Simulation summary

Q: What does r²SCAN give for Ti₅IrZn₄ [P4/mmm]?
A: The reflectivity (450 nm) is 49 %, the reflectivity (550 nm) is 52 %, the reflectivity (633 nm) is 57 % and the reflectivity (650 nm) is 57 %.

Q: What does r2SCAN+U give for ZnMn₂GaO₆ [P1]?
A: The elastic tensor component C44 is 74.2 GPa, the elastic tensor component C55 is 63.6 GPa, the elastic tensor component C66 is 102 GPa, the elastic tensor component C14 is -3.2 GPa, the elastic tensor component C15 is 2.8 GPa and the elastic tensor component C16 is -16.8 GPa.